Calculated properties

In4AlAs3Sb2 in R3m, #160, Sb-site Te (next to 4 In), 1 of 8 replaced / HSE06 (remark: doubtful) / density of states within about 0.4 eV of the Fermi level 0.111 states/eV per atom
Ir4Rh5Ni (110) in P4/mmm, #123, 7.6-Å-thick slab / HSE06 / calculated band gap 0.0 eV
LaAlTa2O8 in Cm, #8, neutral Ta-site vacancy (site 1 of 2), 24 atoms per supercell / r2SCAN / net spin moment of the cell 3 μB / largest spin moment on one atom 0.718 μB
Al5N4As in Cm, #8, Al-site Si (next to 4 N), 1 of 15 replaced / PBEsol / density of states within about 0.4 eV of the Fermi level 0.090 states/eV per atom
TaSnS2Se2 in P-3m1, #164 / LDA / density of states within about 0.4 eV of the Fermi level 0.306 states/eV per atom
Hf2TiS5Se, Hf-site Sb (next to 6 S) in a sheet, doped with 16.7% antimony / PBEsol / work function 5.8 eV
AlGaTiO5 in Cmc21 / PBEsol+DMFT / calculated band gap 4.3 eV
PtAu3 in I4/mmm, (100) surface, 4.1 Å film / HSE06 / work function 5.5 eV